formula, space group, experiment, functional, remark, result
CrPtAl, P63/mmc, -, r2SCAN, -, bulk modulus B0 158 GPa
Ruddlesden-Popper Ca3Ti2O7, -, -, "strained cells' levels (r2SCAN, without spin-orbit coupling)", -, valence-band deformation potential 2.4 eV
BaMg2S3, #71, -, G0W0 from r2SCAN (with r2SCAN's spin-orbit coupling added), -, theoretical lowest direct energy gap at the G0W0 level including spin–orbit interaction 4.09 eV; theoretical minimum direct gap minus fundamental gap from G0W0 with spin-orbit coupling 0.34 eV
LiMgPO4, Pnma, -, the Bethe-Salpeter equation for an X-ray absorption spectrum (on r2SCAN's bands), at one of O's 3 sites, σ_abs at the first O K-edge XAS peak (BSE) 2.58 Mb
HfSiAs, P4/nmm, -, r2SCAN, -, net spin moment 0.00 μB per atom
rock-salt ZrN, #225, "linear thermal expansion coefficient = 7.2 10⁻⁶/K (cubic, 293 to 1273 K)", r2SCAN, -, "percentage of the positive CTE contribution offset by negative-Grüneisen modes at room temperature (r2SCAN) 0.00 %; fully quasi-harmonic mean linear thermal expansivity at room temperature computed with r2SCAN 6.9 ppm/°C; mean (∂P/∂T)_V (300–1000 K, r2SCAN) 6.08 MPa/K"
CsCl-type HfCo, -, -, r2SCAN, -, calculated density 12.39 g/cm3; E_compound − E_competing phases -169 meV per atom; crystal binding energy relative to isolated atoms 5.96 eV/atom; electronic DOS g(EF) 0.38 per eV per atom
NaAlSi2N4, I-4, -, HSE06, -, theoretical Eg 4.32 eV